Computed values

According to HSE06 with spin–orbit coupling, the AlAs/GaAs heterojunction, coherently strained to (001)-oriented Al0.625Ga0.375As has a CBM of GaAs relative to AlAs of -0.104 eV, a VBM of AlAs relative to GaAs of -0.598 eV, a calculated energy gap of AlAs of 1.98 eV and a calculated energy gap of GaAs of 1.28 eV. In the lab, the interface of AlAs with GaAs shows a valence band offset of 0.55 eV (GaAs's edge is the higher). In the lab, the interface of GaAs with AlAs shows a conduction band offset of 0.29 eV (AlAs's edge is the higher, 300 K).
According to HSE06 with spin–orbit coupling, the Zn0.625Cd0.375S0.125Se0.875/ZnSe heterojunction, coherently strained to (110)-oriented GaAs has a CBM of ZnSe relative to Zn0.625Cd0.375S0.125Se0.875 of 0.319 eV, a VBM of Zn0.625Cd0.375S0.125Se0.875 relative to ZnSe of 0.103 eV, a calculated energy gap of Zn0.625Cd0.375S0.125Se0.875 of 1.90 eV and a calculated energy gap of ZnSe of 2.32 eV.